First-principles data

K3Co2TaN4 (space group P-1)
functional: r²SCAN
cell volume per atom: 19.3 Å³/atom

AlGaGd₂O₆ (space group P2₁/c, No. 14)
functional: HSE06
cell volume per atom: 10.8 Å³/atom

Tl2Ca11Ge17O48 (space group P1)
functional: HSE06
cell volume per atom: 11.8 Å³/atom

La₅Ba₂As₃S₄ (space group R3m, No. 160)
functional: r²SCAN
cell volume per atom: 29.3 Å³/atom

Hf₆ScN₉ (space group C2/m, No. 12)
functional: r²SCAN
cell volume per atom: 11.8 Å³/atom

Ir₂B₃ (space group P6₃/mmc, No. 194)
functional: r²SCAN
cell volume per atom: 10.2 Å³/atom

Cu₂PbSiS₄ (space group Pmn2₁, No. 31)
functional: HSE06
cell volume per atom: 20.9 Å³/atom

Y2BiO2 (space group P-3m1)
functional: r²SCAN
cell volume per atom: 19.5 Å³/atom

Rb3Ac2AuS4 (space group P21/c)
functional: r²SCAN
cell volume per atom: 34.5 Å³/atom

Zn₃PtYSr₂K (space group P3m1, No. 156)
functional: r²SCAN
cell volume per atom: 33.2 Å³/atom

HgSnAs2 (space group P-4m2)
functional: r²SCAN+rVV10
cell volume per atom: 28.1 Å³/atom

Mg3TeO6 (space group R-3)
functional: r²SCAN
cell volume per atom: 10.9 Å³/atom